Computed values

lithium tantalum oxide Li4Ta2O7 [P4mm, no. 99] by DFT (r2SCAN) => volume 12 Å^3/atom
Li4P2Se6 [C2/m, no. 12] by r2SCAN+D4 => volume 21 Å^3/atom
thallium copper telluride TlCuTe [P6_3/mmc, no. 194] by r2SCAN+rVV10 => volume 27 Å^3/atom
magnesium copper germanide MgCuGe [P4/nmm, no. 129] by DFT (r2SCAN) => volume 16 Å^3/atom